Simulation summary

Crystal, Symmetry, Case, Method, Bulk modulus [GPa], experiment
h-tungstia, P6/mmm, -, MACE-MPA-0 (machine-learned potential), 163, WO3 (P21/c): bulk modulus = 27 GPa
tetragonal LuNi2Ga2C, I4/mmm, -, SevenNet-0 (machine-learned potential), 133, -
rhombohedral ordered W0.625Mo0.375, R32, -, EAM (force field), 279, -
trigonal Hf2N2Se, P-3m1, at the lattice parameters of Hf2N2S, PBEsol, 213, -
monoclinic SnSi3C2Ge2, Pm, -, PET-OMAD-S (machine-learned potential), 95, -
trigonal lanthanum lutetium oxide, P3m1, at the lattice parameters of LaScO3, PBEsol, 172, -
monoclinic Nb3Ag, P2/m, -, PET-OMAD-S (machine-learned potential), 149, -
Pt, Fm-3m, -, PBE, 245, bulk modulus = 280 GPa